First-principles data

Y2Ni3PdSi4 in P-4m2 | r2SCAN | elastic constant (C11): 248 GPa | elastic constant (C12): 71.4 GPa | elastic constant (C13): 116 GPa | elastic constant (C33): 236 GPa | elastic constant (C44): 91.5 GPa | elastic constant (C66): 50.0 GPa
Tl3ZrSb3S8 in R-3m | r²SCAN+rVV10 | hole mass (in the ab plane): 0.41 m_e | hole mass (along c): 0.52 m_e